Calculated properties

| crystal | system | theory | remark | base-10 logarithm of the reverse rate constant (s⁻¹) including zero-point energy at 125 °C | base-10 logarithm of the reverse rate constant (s⁻¹) including zero-point energy at 400 °C |
|---|---|---|---|---|---|
| vacant O site near the boundary between non-crystalline HfO2 and non-crystalline SiO2 | 1.3 Å into the amorphous HfO2 from interface 2, total charge 0, reaction: the O vacancy + H2 → 2 H on its cations | RPBE + transition-state theory with a kT/h prefactor | one path at one site in one model; not checked against measurements | -12.4 | -1.8 |
| near-interface V_O for SiO2 on the polar c-plane faces of 4H-SiC | 3.1 Å into the amorphous SiO2 from interface 1, the Si face, (0001), of 4H-SiC against SiO2, total charge 0, reaction: Si-Si + a free H atom → Si• + H-Si, or a bridge of H | HSE06 + transition-state theory with a kT/h prefactor | one path at one site in one model; not checked against measurements | -12.0 | -1.6 |
| O vacancy near the SiO2/polar-GaN interfaces | 6.1 Å into the amorphous SiO2 from interface 1, the Ga face, (0001), of GaN against SiO2, total charge 0, reaction: Si-Si + a free H atom → Si• + H-Si, or a bridge of H | HISS + transition-state theory with a kT/h prefactor | one path at one site in one model; not checked against measurements | -13.0 | -2.2 |
| near-interface V_O, SiO2 on Si-strained Si0.75Ge0.25(110) | 0.1 Å into the Si0.75Ge0.25 from interface 1, total charge +1, reaction: Si-H-Si → Si-Si + H on a nearby anion | r²SCAN + transition-state theory with a kT/h prefactor | one path at one site in one model; the products have a lower arrangement; not checked against measurements | -3.6 | 3.4 |
| a Si dangling bond (backed by three Si) near the interface of Al2O3 on Si(001) | 0.5 Å into the Si from interface 2, the lower (001) face of Si against Al2O3, total charge 0, reaction: among the atoms of Si-Cl + H2O, a step that breaks Si-Cl, Al-O and O-H and forms Si-O, Al-Cl and O-H | RPBE + transition-state theory with a kT/h prefactor | one path at one site in one model; a more direct path may be much lower; the products have a lower arrangement; not checked against measurements | 1.5 | 6.4 |
| SiO2 layer on Si0.5Ge0.5(001) strained to match silicon in-plane | Si dangling bond (backed by two Si and one Ge, a centre of the Pb family) near the interface, 0.9 Å into the Si0.5Ge0.5 from interface 1, total charge 0, reaction: Si-H + H′2 → Si-H′ + HH′ | HSE06 + transition-state theory with a kT/h prefactor | one path at one site in one model; the products have a lower arrangement; this method missed its lab check | -16.9 | -4.5 |
| a Ge dangling bond (backed by two Si and one Ge) near the interface of SiO2 on relaxed Si0.25Ge0.75(001) | 0.9 Å into the Si0.25Ge0.75 from interface 1, total charge 0, reaction: Ge• + HF → Ge-F + H | r²SCAN + transition-state theory with a kT/h prefactor | one path at one site in one model; the released atom ends up bonded, not free; an end point may not be fully relaxed; the products have a lower arrangement; not checked against measurements | 2.2 | 6.8 |
| As_2O≡Ga• centre near the interface of Al2O3 on cation-terminated In0.5Ga0.5As(001) | 0.5 Å into the In0.5Ga0.5As from interface 1, the upper cation-terminated (001) face of In0.5Ga0.5As against Al2O3, total charge 0, reaction: Ga-H + H2O → Ga-OH + H2 | r²SCAN+rVV10 + transition-state theory with a kT/h prefactor | one path at one site in one model; the products have a lower arrangement; not checked against measurements | -2.5 | 4.0 |
| a Si dangling bond (backed by three N) near the interface of Si3N4 on the polar faces of Al0.25Ga0.75N | 5.1 Å into the amorphous Si3N4 from interface 2, the N face, (000-1), of Al0.25Ga0.75N against Si3N4, total charge 0, reaction: Si• + NH3 → Si-NH2 + H | HSE06 + transition-state theory with a kT/h prefactor | one path at one site in one model; the bonds that change differ from those named; an end point may not be fully relaxed; not checked against measurements | 9.5 | 11.1 |
| threefold-coordinated Si with two O and one Si neighbours and an unpaired dangling bond, near the SiO2/Si(001) interface (model 2) | 0.9 Å into the amorphous SiO2 from interface 1, total charge 0, reaction: Si-F + H2O → Si-OH + HF | r²SCAN + transition-state theory with a kT/h prefactor | one path at one site in one model; the products have a lower arrangement; not checked against measurements | 1.8 | 6.5 |
| In dangling bond on an In atom backed by two As and two O, near the interface of Al2O3 with In-terminated InAs(001) | 1.0 Å into the InAs from interface 1, the upper cation-terminated (001) face of InAs against Al2O3, total charge 0, reaction: In-H → bare In + H in a nearby bond | HISS + transition-state theory with a kT/h prefactor | one path at one site in one model; the atom ends bonded to another, not bare; the bonds that change differ from those named; an end point may not be fully relaxed; more than one step, with one saddle converged; HSE06 and r2SCAN have different tops; not checked against measurements | -0.4 | 5.3 |
| an N dangling bond (backed by two Si) near the interface of Si3N4 on Si(001) | 1.6 Å into the amorphous Si3N4 from interface 2, total charge -1, reaction: N-H → bare N + H in a nearby bond | r²SCAN + transition-state theory with a kT/h prefactor | one path at one site in one model; the bonds that change differ from those named; the products have a lower arrangement; not checked against measurements | 9.4 | 11.1 |
| Ga dangling bond (two Sb and one O neighbours) near the interface of Al2O3 on Ga-terminated GaSb(001) | 0.2 Å into the GaSb from interface 1, the upper cation-terminated (001) face of GaSb against Al2O3, total charge 0, reaction: Ga• + H2O → Ga-OH + H | r²SCAN+rVV10 + transition-state theory with a kT/h prefactor | one path at one site in one model; more than one step, with one saddle converged; the released atom ends up bonded, not free; the products have a lower arrangement; not checked against measurements | 2.8 | 7.1 |
| N vacancy in the interfacial region of pseudomorphic Al0.25Ga0.75N on GaN(0001) | 1.0 Å into the Al0.25Ga0.75N from interface 1, the Ga face, (0001), of GaN against Al0.25Ga0.75N, total charge +1, reaction: the N vacancy + H2 → 2 H on its cations | HISS + transition-state theory with a kT/h prefactor | one path at one site in one model; not checked against measurements | -14.3 | -2.9 |
| an O vacancy near the interface of orthorhombic Hf0.5Zr0.5O2(100) on amorphous Al2O3 | 0.1 Å into the orthorhombic Hf0.5Zr0.5O2 from interface 2, total charge +1, reaction: H in the O vacancy → the vacancy + H on a nearby anion | r²SCAN + transition-state theory with a kT/h prefactor | one path at one site in one model; the products have a lower arrangement; not checked against measurements | 9.6 | 11.2 |
| oxygen vacancy (V_O) in the vicinity of the β-Ga2O3(-201)/amorphous SiO2 interface | 5.1 Å into the amorphous SiO2 from interface 1, total charge 0, reaction: Si-Si + H2 → Si-H + H-Si | r²SCAN+rVV10 + transition-state theory with a kT/h prefactor | one path at one site in one model; not checked against measurements | -17.7 | -5.0 |